Simulation summary

- AuAl2 [Fm-3m, #225], freestanding NW (wire axis ∥ [110], D = 0.47 nm), 4 atoms per unit cell, composition Al3Au, T = 300 K, transport along the wire axis: r²SCAN (remark: not checked against measurements; partly reconstructed from the ideal cut) ballistic conductance Gb 2.99 G₀, specific ballistic conductance Gb/A 1.36 ×10¹⁵ S/m², Sharvin conductance per unit area relative to the bulk value 1.91, (σ/τ)/(σ/τ)_bulk at equal constant τ 1.79
- PtAl2 [Fm-3m], free-standing 0.58 nm diameter [100] nanowire, 9 atoms per repeat, as Al6Pt3, 300 K, current along the wire: PBEsol on rescaled r2SCAN geometries (remark: not checked against measurements) ballistic conductance G with a rigid -0.2 eV shift of the Fermi level 1.63 G₀, ballistic conductance G with a rigid -0.1 eV shift of the Fermi level 0.0949 G₀, ballistic conductance G with a rigid +0.1 eV shift of the Fermi level 0.168 G₀, ballistic conductance G with a rigid +0.2 eV shift of the Fermi level 2.12 G₀